Simulation summary

AsAuLi₂ (Fm3̄m)
functional: r2SCAN+D3(BJ)
density of states within about 0.2 eV of the Fermi level: 0.288 states/eV per atom
mean Fermi velocity: 8.988 10⁵ m/s

NiSc (Pm3̄m), +3% biaxial strain in the (001) plane, other dimensions held
functional: r2SCAN
remark: without LO-TO splitting
top optical phonon: 182 cm⁻¹